First-principles data

| Crystal | Case | Method | Remark | kH/kD for the reverse reaction at 125 °C | kH/kD for the reverse reaction at 400 °C |
|---|---|---|---|---|---|
| near-interface Si dangling bond with three C back-bonds at nitrided SiO2 on polar-face 4H-SiC | 0.7 Å into the 4H-SiC from interface 1, the Si face, (0001), of 4H-SiC against nitrided SiO2, total charge 0, reaction: Si-H + HF → Si-F + H2 | r2SCAN + harmonic transition-state theory | one path at one site in one model; the products have a lower arrangement; only H's modes are counted; no tunnelling; not checked against measurements | 1.8 | 1.9 |